{"formula": "Mg3S2Se", "sg": "Cc, No. 9", "case": "Vac_Mg^0 (site 3 of 3), supercell size: 48 atoms", "xc": "BLYP", "total magnetization of the cell [μB]": 2, "largest atomic spin magnetic moment [μB]": 0.394}
{"formula": "Ta5B2Si", "sg": "Fmmm, No. 69", "case": "Sn_Si, substituted fraction x = 1/4", "xc": "DFT (PBEsol)", "substitutional energy [eV]": 2.52}